First-principles data

Within GGA-PBEsol, monoclinic Mn1 Ni10 (C2/m) is found to have an average of the 12 shortest interatomic distances from the Ni site of 2.460 angstrom. monoclinic As2 C2 F12 N2 Te4 (P2$_{1}$/c) (at 1 GPa) was studied in r2SCAN0, where its theoretical band-gap energy equals 2.94 eV. Within SevenNet-l3i5 (machine-learned potential), hexagonal C1 Ga1 O1 Y1 (P6$_{3}$mc) is found to have a lowest ω$_{opt}$(Γ) (< 0 if imaginary) of 83.72 cm-1. monoclinic C$_{2}$H$_{12}$B$_{2}$N$_{2}$ (P2$_{1}$/c) was studied in r2SCAN+D3(BJ) (remark: doubtful), where its average electron effective mass equals 1.27 m₀. rhombohedral B2 Cr1 (R-3m) was studied in GGA-PBEsol, where its density of electronic states g(E) within roughly 0.2 eV on either side of the Fermi level equals 0.405 states/eV per atom. tetragonal Ag3 Mn2 (I4/mmm) was studied in r2SCAN meta-GGA (remark: not the ground state), where its density of electronic states g(E) within roughly 0.2 eV on either side of the Fermi level equals 0.415 states/eV per atom, its spin polarization around the Fermi energy equals -30.42 % and its maximum local spin moment equals 4.183 μB. Within r2SCAN+rVV10, trigonal In1 O3 Sn1 (P-31m) (-2.4% biaxial strain in the (0001) plane, other dimensions held) is found to have an elastic strain energy of 16.84 meV per atom and a direction-averaged in-plane stress σ$_{ip}$ (positive for tension) of -6.517 GPa. Nb2MoPt (P4/mmm) was studied in GGA-PBEsol, where its theoretical band-gap energy equals 0.00 eV. tetragonal Ag1 Al1 Mg2 Te4 (I-42m) (-1% biaxial strain in the (100) plane) was studied in GGA-PBEsol, where its orientationally averaged effective hole mass (harmonic average) equals 0.373 m₀, its elastic strain energy equals 0.819 meV per atom and its direction-averaged in-plane stress σ$_{ip}$ (positive for tension) equals -0.414 GPa. tetragonal Al2 Fe3 Ti1 (P4/mmm) (-3.6% biaxial strain in the (001) plane) was studied in MS2, where its magnetic moment equals 0.13 μB per atom. Within MACE-MPA-0 (machine-learned potential), orthorhombic Ru1 Ta4 W3 (Pmmm) is found to have an average volume per atom of 16.8 A^3/atom. trigonal Al3 Co2 (P-3m1) was studied in PBEsol+DMFT, where its max. long-lived d moment (PM state) equals 0.178 μB, its maximum instantaneous local moment of a d shell equals 1.333 μB and its quasiparticle mass enhancement 1/Z equals 1.340. cubic Cd1 F6 Na2 Zn1 (Fm-3m) was studied in optB88-vdW (remark: doubtful: the differences between the cells may be largely numerical noise or rounding), where its bulk modulus B equals 71 GPa. rhombohedral Ag1 C1 N1 (R3m) (+1% biaxial strain in the (11-20) plane) was studied in DFT-LDA (remark: doubtful: it relaxed to a cell whose proportions differ from the given one's by over 8%), where its average volume per atom equals 16.0 A^3/atom. MnRh2WO8 (Cmmm) (-2.4% biaxial strain in the (100) plane) was studied in OFR2, where its magnetic moment equals 0.25 μB per atom. Within GGA-PBEsol, tetragonal Mg1 Ni1 O2 (P4/mmm) is found to have a magnetic moment of 0.06 μB per atom. Within HISS+SOC, rhombohedral Al3 Bi1 Ga1 P3 (R3m) is found to have a lowest ω$_{opt}$(Γ) (< 0 if imaginary) of 88.01 cm-1. Within vdW-DF2, rhombohedral Hf4 La1 O14 Y3 (R-3m) (-1% biaxial strain in the (0001) plane) (remark: doubtful) is found to have an orientationally averaged effective hole mass (harmonic average) of 0.800 m₀. Within MACE-MPA-0 (machine-learned potential), hexagonal Mo1 O3 (P6/mmm) is found to have a lowest ω$_{opt}$(Γ) (< 0 if imaginary) of -233.4 cm-1. orthorhombic Ag3 Pt5 (Amm2) (-1% biaxial strain in the (001) plane) was studied in r2SCAN meta-GGA, where its density of electronic states g(E) within roughly 0.2 eV on either side of the Fermi level equals 0.745 states/eV per atom, its elastic strain energy equals 2.866 meV per atom and its direction-averaged in-plane stress σ$_{ip}$ (positive for tension) equals -2.839 GPa. Within GGA-PBEsol, tetragonal Ba3 Ca1 Ir4 Ta4 (I4mm) is found to have an average volume per atom of 25.6 A^3/atom. Within HSE06 hybrid DFT, tetragonal Au2 Mg1 S4 Si1 (I-42m) is found to have an average electron effective mass of 0.20 m₀. Within GGA-PBEsol, orthorhombic Co4 Ir3 Ru1 (Pmmm) is found to have a magnetic moment of 0.45 μB per atom. Within GGA-PBEsol, LaIrInGa4 (P4/mmm) is found to have a ΔH$_{f}$ of -0.55 eV atom⁻¹.